Computed values

- wurtzite GaN (P63mc), Mn on Ga's site next to a vacancy of N, net spin 5 μB at charge 0 and 4 μB at charge -1: HISS (remark: such values missed their lab check) emission width at 0 K (hole capture at charge -1) 0.41 eV
- 4H-silicon carbide (P63mc, no. 186), N_i–N_C pair, on the hexagonal site of C, net spin 1 μB at charge +1 and 0 μB at charge 0, in a metastable form at charge +1: DD-r2SCAN (remark: such values missed their lab check) emission width at 0 K (electron capture at charge +1) 0.48 eV
- monoclinic hafnia (P21/c, no. 14), Si_Hf–C_O pair, on the O site with 4 Hf neighbours at a mean 2.20 Å, net spin 0 μB at charge 0 and 1 μB at charge -1: r2SCAN (remark: it has rearranged away from the named sites; one charge is never the lowest (negative U); a lower electronic state was found; one vibration describes it poorly; the host also self-traps holes; such values missed their lab check) emission width at 0 K (hole capture at charge -1) 0.46 eV
- α-aluminum oxide (R-3c, no. 167), Va_O–C_O pair, net spin 1 μB at charge +1 and 0 μB at charge 0, in a metastable form at charge +1: r2SCAN (remark: such values missed their lab check) emission width at 0 K (electron capture at charge +1) 0.70 eV, emission width at 0 K (hole capture at charge 0) 0.72 eV
- wurtzite beryllia (P63mc, no. 186), H_i defect, net spin 1 μB at charge 0 and 0 μB at charge -1: HISS (remark: one charge is never the lowest (negative U); such values missed their lab check) emission width at 0 K (electron capture at charge 0) 1.15 eV, emission width at 0 K (hole capture at charge -1) 1.15 eV
- carbon (Fd-3m, no. 227), Va_C–Mg_C pair, net spin 1 μB at charge +1 and 0 μB at charge 0: DD-r2SCAN (remark: the spin is unsure; may be a broken-symmetry spin state; such values missed their lab check) emission width at 0 K (electron capture at charge +1) 0.26 eV, emission width at 0 K (hole capture at charge 0) 0.25 eV
- β-gallium(III) oxide, P_O defect, on the O site with 3 Ga neighbours at a mean 1.91 Å, net spin 1 μB at charge 0 and 0 μB at charge -1: HSE06 (remark: one charge is never the lowest (negative U); the host also self-traps holes; such values missed their lab check) emission width at 0 K (hole capture at charge -1) 0.48 eV
- aluminum nitride, Pd_Al defect, net spin 1 μB at charge -2 and 0 μB at charge -3: HISS (remark: such values missed their lab check) emission width at 0 K (electron capture at charge -2) 0.42 eV
- rutile (titania), Tc_Ti defect, net spin 1 μB at charge +2 and 2 μB at charge +1: HISS (remark: depends on the cell's size; such values missed their lab check) emission width at 0 K (electron capture at charge +2) 0.53 eV
- antiferrodistortive STO, Hg_Ti defect, net spin 0 μB at charge +2 and 1 μB at charge +1: DD-r2SCAN (remark: one charge is never the lowest (negative U); depends on the cell's size; may include a distortion of the host itself; such values missed their lab check) emission width at 0 K (electron capture at charge +2) 0.66 eV
- diamond cubic Si (Fd-3m), Zn on Si's site next to interstitial Na, net spin 1 μB at charge 0 and 0 μB at charge -1: r2SCAN (remark: less sure for a partly filled level; depends on the cell's size; such values missed their lab check) emission width at 0 K (electron capture at charge 0) 0.08 eV, emission width at 0 K (hole capture at charge -1) 0.05 eV
- HfZrO4 (Pc), Fe on Hf's site, net spin 5 μB at charge -1 and 4 μB at charge -2: HISS (remark: such values missed their lab check) emission width at 0 K (electron capture at charge -1) 0.59 eV
- gallium(III) arsenide, Cu_Ga defect, net spin 1 μB at charge -1 and 0 μB at charge -2: DD-r2SCAN (remark: such values missed their lab check) emission width at 0 K (electron capture at charge -1) 0.10 eV, emission width at 0 K (hole capture at charge -2) 0.09 eV
- alpha-quartz silicon dioxide (P3221, no. 154), Cu_i–B_Si pair, net spin 1 μB at charge +1 and 0 μB at charge 0: HSE06 (remark: such values missed their lab check) emission width at 0 K (electron capture at charge +1) 0.56 eV, emission width at 0 K (hole capture at charge 0) 0.54 eV
- magnesia, Pb_Mg defect, net spin 1 μB at charge +1 and 0 μB at charge 0: HSE06 (remark: such values missed their lab check) emission width at 0 K (electron capture at charge +1) 0.76 eV, emission width at 0 K (hole capture at charge 0) 0.70 eV
- β-silicon nitride, Va_N–C_Si pair, on the N site with 3 Si neighbours at a mean 1.73 Å, net spin 1 μB at charge 0 and 0 μB at charge -1, in a metastable form at charge -1: r2SCAN (remark: such values missed their lab check) emission width at 0 K (hole capture at charge -1) 0.68 eV
- A-type lanthana, N_O defect, net spin 0 μB at charge +7 and 1 μB at charge +6, in a metastable form at charge +7: HSE06 (remark: it has rearranged away from the named sites; a lower electronic state was found; one charge is never the lowest (negative U); an unsure charge correction; one charge would lose its carrier to a band; such values missed their lab check) emission width at 0 K (electron capture at charge +7) 0.51 eV
- InGaZnO4 (P2/m), Al on Zn's site next to interstitial O, with its cations ordered, net spin 1 μB at charge 0 and 0 μB at charge -1: HISS (remark: one charge is never the lowest (negative U); such values missed their lab check) emission width at 0 K (hole capture at charge -1) 0.46 eV
- monoclinic ZrO2 (P21/c), Ag on Zr's site, net spin 1 μB at charge 0 and 0 μB at charge -1: DD-r2SCAN (remark: one charge is never the lowest (negative U); the same atoms are lower as another defect; such values missed their lab check) emission width at 0 K (electron capture at charge 0) 0.61 eV
- alpha-quartz germania, N_O defect, net spin 2 μB at charge +1 and 1 μB at charge 0: HISS (remark: the same atoms are lower as another defect; such values missed their lab check) emission width at 0 K (electron capture at charge +1) 0.62 eV
- cubic scandia (Ia-3, no. 206), Va_O defect, net spin 1 μB at charge +1 and 0 μB at charge 0: r2SCAN (remark: such values missed their lab check) emission width at 0 K (hole capture at charge 0) 0.53 eV
- cubic Y2O3 (Ia-3), Co on Y's site, on the Y site with 6 O neighbours at a mean 2.28 Å, net spin 5 μB at charge +3 and 6 μB at charge +2: HISS (remark: the same atoms are lower as another defect; may be a broken-symmetry spin state; the spin is unsure; a lower electronic state was found; such values missed their lab check) emission width at 0 K (electron capture at charge +3) 0.57 eV
- indium(III) phosphide, As_In defect, net spin 0 μB at charge +2 and 1 μB at charge +1: DD-r2SCAN (remark: such values missed their lab check) emission width at 0 K (electron capture at charge +2) 0.20 eV, emission width at 0 K (hole capture at charge +1) 0.19 eV
- zircon (ZrSiO4), Va_Zr defect, net spin 2 μB at charge +2 and 1 μB at charge +1: HSE06 (remark: such values missed their lab check) emission width at 0 K (electron capture at charge +2) 0.51 eV
- zinc-blende GaP (F-43m), Ga on P's site, net spin 2 μB at charge 0 and 1 μB at charge -1: DD-r2SCAN (remark: the spin is unsure; such values missed their lab check) emission width at 0 K (hole capture at charge -1) 0.17 eV